VWCr3 (space group Cmcm) was studied in r2SCAN, where its DOS at the Fermi level (SOC included) equals 0.39 per eV per atom and its cohesive energy per atom with spin-orbit coupling (SOC) equals 4.47 eV/atom.